With PBEsol on r2SCAN+rVV10 geometries, we obtain for an isolated slab with 8 metal-atom layers built from bulk ferroelectric Pca21 Hf0.5Zr0.5O2 in the (101) orientation (polar along c, Hf and Zr alternating plane by plane, 1 O²⁻ added at the positive end and 1 O²⁻ removed at the negative end of the polarization, per 37 Å² cell) (remark: not checked against measurements; includes the effect of the field from its faces' net charge; the bare film is only metastable; it may have no barrier to the lower form; only metastable) an energy change from the bare film (per pair of charges put on the faces, negative if favorable) of 0.488 eV.